First-principles data

formula & space group & theory & softest optical mode frequency at q = 0 (negative if unstable) [1/cm] \\
\hline
CuSiAsS & R3m & DFT-LDA & 70.84 \\